DFT results

ordered K0.25Na1.75O in Imm2 by SevenNet-0+D3(BJ) (machine-learned potential) -> energy of formation -1.25 eV per atom
ordered In0.125Ga0.125Al0.75Sb in Cm by PBEsol -> energy of formation -0.09 eV per atom
TaMnCo2 in Fm-3m by r²SCAN+rVV10 -> energy of formation -0.32 eV per atom
Al2SiTe in I-42d by PBEsol -> energy of formation -0.09 eV per atom